Computed values

We ran r2SCAN+rVV10 on Tl4GeS4 in Cc and found that its density is 6.88 g/cm3, its E_hull (compound itself excluded from the hull) is -25 meV per atom and its cohesive energy per atom is 3.36 eV atom⁻¹. As measured, Tl4GeS4 (monoclinic) has a density of 6.83 g/cm³ (X-ray density).
When Pr4GaGe3 in Pmm2 is calculated with PBEsol, the density is 7.02 g/cm3, the E_hull (compound itself excluded from the hull) is 3 meV per atom and the N(E_F) is 0.89 per eV per atom.
We ran r2SCAN+U on Ti2VO4 in P4122 and found that its density is 4.42 g/cm3 and its E_hull (compound itself excluded from the hull) is 55 meV per atom.
We ran r2SCAN on La2GaN3 in C2/c and found that its density is 6.92 g/cm3, its E_hull (compound itself excluded from the hull) is -26 meV per atom and its cohesive energy per atom is 5.44 eV atom⁻¹. As measured, La2GaN3 (phase not stated) has a density of 6.97 g/cm³ (167 K, calculated from X-ray cell).
When Tl2TiO3 in Pnma is calculated with r2SCAN+U, the density is 7.18 g/cm3 and the E_hull (compound itself excluded from the hull) is -46 meV per atom.
When Ca3Ga2N4 in C2/c is calculated with r2SCAN, the density is 4.27 g/cm3, the E_hull (compound itself excluded from the hull) is -37 meV per atom and the cohesive energy per atom is 4.38 eV atom⁻¹. Experimentally, it has a density of 4.211 g/cm³ (α, monoclinic, X-ray density).
When Sc2RuCd in P4/mmm is calculated with r2SCAN, the density is 6.57 g/cm3, the E_hull (compound itself excluded from the hull) is -34 meV per atom, the cohesive energy per atom is 4.40 eV atom⁻¹ and the N(E_F) is 0.52 per eV per atom.
When K2Cu3Ge4SiO14 in P-1 is calculated with r2SCAN+U, the density is 4.24 g/cm3 and the E_hull (compound itself excluded from the hull) is 49 meV per atom.
When CaPdGa in Pnma is calculated with r2SCAN, the density is 5.96 g/cm3, the E_hull (compound itself excluded from the hull) is -2 meV per atom, the cohesive energy per atom is 3.78 eV atom⁻¹ and the N(E_F) is 0.57 per eV per atom.
We ran r2SCAN on Hf3As2 in Pnma and found that its density is 11.75 g/cm3, its E_hull (compound itself excluded from the hull) is -13 meV per atom, its cohesive energy per atom is 5.99 eV atom⁻¹ and its N(E_F) is 0.40 per eV per atom.
We ran r2SCAN+rVV10 on RbCd4As3 in R-3m and found that its density is 5.90 g/cm3, its E_hull (compound itself excluded from the hull) is -9 meV per atom, its cohesive energy per atom is 2.25 eV atom⁻¹ and its N(E_F) is 0.01 per eV per atom.
When Sc2Te in Pnma is calculated with r2SCAN+rVV10, the density is 5.14 g/cm3, the E_hull (compound itself excluded from the hull) is -9 meV per atom, the cohesive energy per atom is 4.59 eV atom⁻¹ and the N(E_F) is 0.79 per eV per atom.
We ran r2SCAN on La2NiGaSn5 in Amm2 and found that its density is 7.11 g/cm3, its E_hull (compound itself excluded from the hull) is 49 meV per atom, its cohesive energy per atom is 4.07 eV atom⁻¹ and its N(E_F) is 0.39 per eV per atom.
We ran r2SCAN on ZrCuSi2 in P4/nmm and found that its density is 5.66 g/cm3, its E_hull (compound itself excluded from the hull) is 23 meV per atom, its cohesive energy per atom is 5.27 eV atom⁻¹ and its N(E_F) is 0.36 per eV per atom.
When ordered CuIn0.5Al0.5Se2 in I-4 is calculated with r2SCAN+rVV10, the density is 5.34 g/cm3, the E_hull (compound itself excluded from the hull) is 4 meV per atom and the cohesive energy per atom is 3.81 eV atom⁻¹.
When Sc4Te4Se in I4/m is calculated with r2SCAN+rVV10, the density is 5.42 g/cm3, the E_hull (compound itself excluded from the hull) is 52 meV per atom, the cohesive energy per atom is 4.79 eV atom⁻¹ and the N(E_F) is 0.57 per eV per atom.
When Ho5AsS5 in C2/m is calculated with r2SCAN, the density is 6.93 g/cm3, the E_hull (compound itself excluded from the hull) is 2 meV per atom and the N(E_F) is 0.25 per eV per atom.
We ran r2SCAN on ordered Ga0.25Al0.75As in P-43m and found that its density is 4.10 g/cm3, its E_hull (compound itself excluded from the hull) is 3 meV per atom and its cohesive energy per atom is 3.71 eV atom⁻¹.
When Ba3Zn2As4 in C2/m is calculated with r2SCAN+rVV10, the density is 5.62 g/cm3, the E_hull (compound itself excluded from the hull) is 3 meV per atom, the cohesive energy per atom is 3.54 eV atom⁻¹ and the N(E_F) is 0.09 per eV per atom.
We ran rev-vdW-DF2 on CuSe in Cmcm and found that its density is 5.95 g/cm3, its E_hull (compound itself excluded from the hull) is 11 meV per atom and its N(E_F) is 0.33 per eV per atom. When CuSe (klockmannite (α), P63/mmc) is measured, the density is 5.99 g/cm³.
When TaMo in Cmmm is calculated with r2SCAN, the density is 13.77 g/cm3, the E_hull (compound itself excluded from the hull) is 94 meV per atom, the cohesive energy per atom is 6.90 eV atom⁻¹ and the N(E_F) is 0.70 per eV per atom.
We ran r2SCAN on HfPdAu2 in Pmmn and found that its density is 16.36 g/cm3, its E_hull (compound itself excluded from the hull) is -14 meV per atom, its cohesive energy per atom is 4.98 eV atom⁻¹ and its N(E_F) is 0.39 per eV per atom.
We ran r2SCAN on Dy5Mg2 in I4/mmm and found that its density is 6.98 g/cm3 and its N(E_F) is 1.03 per eV per atom.
We ran r2SCAN on Fe6SiB2 in P-62m and found that its density is 6.96 g/cm3, its E_hull (compound itself excluded from the hull) is 157 meV per atom, its cohesive energy per atom is 5.10 eV atom⁻¹ and its N(E_F) is 0.32 per eV per atom.
We ran r2SCAN on LaIr2Zn2 in P4/mmm and found that its density is 11.49 g/cm3, its E_hull (compound itself excluded from the hull) is 40 meV per atom, its cohesive energy per atom is 4.78 eV atom⁻¹ and its N(E_F) is 0.46 per eV per atom.
We ran PBEsol on LaPtIn in P-62m and found that its density is 10.70 g/cm3 and its N(E_F) is 0.77 per eV per atom.
When Sr4Zn3Si5 in P-6m2 is calculated with r2SCAN, the density is 4.02 g/cm3, the E_hull (compound itself excluded from the hull) is 39 meV per atom, the cohesive energy per atom is 3.39 eV atom⁻¹ and the N(E_F) is 0.30 per eV per atom.
When Cd3In2S6 in R3 is calculated with r2SCAN+rVV10, the density is 4.46 g/cm3, the E_hull (compound itself excluded from the hull) is 60 meV per atom and the cohesive energy per atom is 3.27 eV atom⁻¹.
We ran r2SCAN on SmCuSb2 in P4/nmm and found that its density is 8.06 g/cm3, its E_hull (compound itself excluded from the hull) is -8 meV per atom and its N(E_F) is 0.29 per eV per atom.
We ran r2SCAN on Ac4GeSe3 in R-3m and found that its density is 7.71 g/cm3, its E_hull (compound itself excluded from the hull) is 46 meV per atom, its cohesive energy per atom is 5.08 eV atom⁻¹ and its N(E_F) is 0.30 per eV per atom.
We ran PBEsol on Ti2Mo2C3 in C2/m and found that its density is 6.93 g/cm3, its E_hull (compound itself excluded from the hull) is 14 meV per atom and its N(E_F) is 0.36 per eV per atom.
We ran r2SCAN on MoAlB MAB phase in Cmcm and found that its density is 6.41 g/cm3, its E_hull (compound itself excluded from the hull) is -44 meV per atom, its cohesive energy per atom is 5.61 eV atom⁻¹ and its N(E_F) is 0.22 per eV per atom. Experiment gives MoAlB (Cmcm) a density of 6.373 g/cm³.